VOCl (Pmmn, No. 59), two-dimensional crystal, 1 layer / r2SCAN+D3(BJ) / cleavage energy E_cl 0.25 J/m²
CsFeS2 (Imm2, No. 44), N_{S} (6-fold site), 1 in 16 / r2SCAN+rVV10 / net μ_spin per cell 1 μ_B / largest atomic spin magnetic moment 3.296 μ_B
PbTaSi2C2Ge2 (P2) / PBE / atomic volume 18.5 Å³ per atom
W2S3Te (P3m1, No. 156), V_{W}⁰ (next to 3 S and 3 Te), 24-atom cell, from the pure elements / PET-MAD-S 1.6+D3(BJ) (machine-learned potential) / defect formation energy 2.62 eV
Ge3Si3N8 (Imm2, No. 44), C_{N} (site 4 of 4), 1 in 16 / PBE (remark: doubtful) / net μ_spin per cell 0.500 μ_B / largest atomic spin magnetic moment 0.078 μ_B
AgAu (P4/mmm, No. 123) / RPBE / bulk modulus 97 GPa
InBi (F-43m, No. 216), (110)-oriented surface, 4.8 Å film / PBE (remark: doubtful: it includes the strain energy of another functional's geometry) / surface formation energy 0.20 J/m²
YAl3PN3 (Cm) / MACE-MPA-0 (machine-learned potential) / shear sound speed (polycrystalline) 4.132 km/s / Debye temperature Θ_D from the average sound velocity 568.9 K
CsTaTe3 (P63/mmc, No. 194), Tl_{Cs}, 1 in 6 / PBE (remark: doubtful: the cells may differ in a second way, such as a distortion that only some of them made, so their differences needn't come from the stated change) / near-Fermi-level density of states (DOS, window half-width ≈ 0.4 eV) 0.394 states/eV per atom
Ga5PAs4 (Cm, No. 8) / LDA / calculated largest gap near E_F 0.644 eV / calculated gap between the highest occupied and lowest unoccupied levels 0.644 eV; vs measured: GaP0.2As0.8 (alloy, F-43m): band gap = 1.65 eV (300 K, direct, electroreflectance)
KNaTa2O6 (P4/mmm, No. 123), N_{O} (4-fold site), 1 in 24 / HSE06 / calculated gap between the highest occupied and lowest unoccupied levels 1.995 eV / net μ_spin per cell 1 μ_B / largest atomic spin magnetic moment 0.610 μ_B
hexagonal VB2, C_{B}, 1 in 16 / PBE / near-Fermi-level density of states (DOS, window half-width ≈ 0.4 eV) 0.452 states/eV per atom